DFT results

With PET-MAD-S 1.6 (machine-learned potential), we obtain for SnRaNa2Se4 (I-42m, tetragonal) an average volume per atom of 31.5 A^3/atom. With DFT (PBEsol), we obtain for dhcp FeH (P63/mmc) an average volume per atom of 6.3 A^3/atom. Calculations on AlGa2B2P5 (Cm, monoclinic) with r2SCAN meta-GGA yield an average volume per atom of 16.5 A^3/atom. Calculations on RhSbO4 (I41md, tetragonal) with MACE-MPA-0 (machine-learned potential) yield an average volume per atom of 11.8 A^3/atom. Calculations on Hf3S3Se2Te (Cm, monoclinic) with r2SCAN+D3(BJ) yield an average volume per atom of 24.9 A^3/atom. With PBEsol+D3, we obtain for ordered Sn0.5Ge0.5Te2 (I-4, tetragonal) an average volume per atom of 32.7 A^3/atom. Calculations on ordered MoSe1.5S0.5 (P-1, triclinic) with HSE06+D3(BJ) yield an average volume per atom of 19.1 A^3/atom. With Stillinger-Weber (force field), we obtain for ordered Cd0.4Hg0.4Zn0.2S (I-4m2, tetragonal) an average volume per atom of 23.8 A^3/atom. With r2SCAN meta-GGA, we obtain for NiPd3Mn4 (Fmmm, orthorhombic) an average volume per atom of 14.4 A^3/atom. Calculations on Ir3Ca5S4O8 (Amm2, orthorhombic) with SevenNet-l3i5 (machine-learned potential) yield an average volume per atom of 15.3 A^3/atom. With r2SCAN meta-GGA, we obtain for NiPt3Fe2 (P4/mmm, tetragonal) an average volume per atom of 13.6 A^3/atom. With MACE-MPA-0 (machine-learned potential), we obtain for Cd2Rb2OSe2 (P-1, triclinic) an average volume per atom of 28.2 A^3/atom. With MACE-MPA-0+D3(BJ) (machine-learned potential), we obtain for IrSc5LuO12 (P1, triclinic) an average volume per atom of 11.6 A^3/atom. Calculations on GaSc2YO (Cmcm, orthorhombic) with r2SCAN+rVV10 yield an average volume per atom of 17.9 A^3/atom. With SOGGA, we obtain for MgAg2Al2 (P-1) an average volume per atom of 17.0 A^3/atom. With r2SCAN meta-GGA, we obtain for MoNi2Si3 (R3m) an average volume per atom of 13.6 A^3/atom. With PET-OMAD-S (machine-learned potential), we obtain for In3AuSr3Ge2 (P-62m, hexagonal) an average volume per atom of 25.3 A^3/atom. With PET-OMAD-S (machine-learned potential), we obtain for Ga3BP4 (Pmm2) an average volume per atom of 17.6 A^3/atom. With PET-MAD-S 1.6 (machine-learned potential), we obtain for ordered LuSe0.5S0.5 (P4/mmm, tetragonal) an average volume per atom of 20.8 A^3/atom. Calculations on Bi2SnZn (I-42d, tetragonal) with PET-OMat-S (machine-learned potential) yield an average volume per atom of 36.3 A^3/atom. Calculations on Bi7La3 (Cmmm, orthorhombic) with r2SCAN meta-GGA yield an average volume per atom of 32.0 A^3/atom. With r2SCAN meta-GGA, we obtain for AlGa2Ta8GeC4 (Imm2, orthorhombic) an average volume per atom of 14.2 A^3/atom. With r2SCAN meta-GGA, we obtain for InScSe2 (R-3m, rhombohedral) an average volume per atom of 25.6 A^3/atom. With MACE-MPA-0 (machine-learned potential), we obtain for UBaTe4 (C2/m, monoclinic) an average volume per atom of 35.0 A^3/atom.